Simulation summary

GeSi2C2Sn (space group P3m1) was studied in r²SCAN, where its mean atomic volume equals 16 Å3/atom.